First-principles data

[ωB97X-D3(BJ)] the gas-phase reaction MoOF4 + cyclo[CH2SiH2CH2SiH2] → MoO(CH2SiH2CH2SiH2F)F3, second reactant: a molecular model of a carbosilane ring of two Si; surface modeled: a low-k organosilicate: Hirshfeld charge at the Mo center of the product = 1.03 e, Hirshfeld atomic charge of the silicon at the reaction centre in the product = 0.41 e
[ωB97X-D3(BJ)] the gas-phase insertion MoH2Cp2 + SiCl2 → MoH(SiHCl2)Cp2: Hirshfeld charge at the Mo center of the product = 0.32 e, Hirshfeld charge at the Si center of the product = 0.15 e
[ωB97X-D3(BJ)] the gas-phase reaction Mo(cyclo[CH2CHCHCHCHCHCH])(CO)2 + SiH3NHSiH3 → MoH(cyclo[CH2CHCHCHCHCHCH])(N(SiH3)2)(CO)2, second reactant: a molecular model of an imide bridge; surface modeled: silicon nitride: Hirshfeld charge at the Mo center of the product = 0.42 e
[ωB97X-D3(BJ)] the gas-phase reaction MoCl5 + cyclo[OSiH2OSiH2] → Mo(OSiH2OSiH2Cl)Cl4, second reactant: a molecular model of a siloxane ring of two Si; surface modeled: silica: Hirshfeld charge at the Mo center of the product = 0.75 e, Hirshfeld atomic charge of the silicon at the reaction centre in the product = 0.42 e
[ωB97X-D3(BJ)] MoO2Cl2 + NH3 → Mo(NH2O)(OH)Cl2 (addition, gas phase): Hirshfeld charge at the Mo center of the product = 0.68 e, Hirshfeld charge at the N center of the product = -0.10 e
[ωB97X-D3(BJ)] gas-phase reaction MoOCl4 + SiCl(OSiH3)3 → Mo(OSi(OSiH3)3)Cl5, second reactant: a molecular model of a chloride; surface modeled: silica: Hirshfeld charge at the Mo center of the product = 0.80 e, Hirshfeld atomic charge of the silicon at the reaction centre in the product = 0.62 e
[ωB97X-D3(BJ)] the gas-phase oxidative addition MoCp2 + SiH2Cl2 → MoH(SiHCl2)Cp2: Hirshfeld charge at the Mo center of the product = 0.32 e